Simulation summary

[r2SCAN] EuErRuH₆ (F4̄3m, No. 216): formation energy = -0.60 eV per atom
[r²SCAN+U] Cu₂Ti₃Ta₂O₁₃ (C2/c, No. 15), (010) face: surface energy = 1.25 J/m²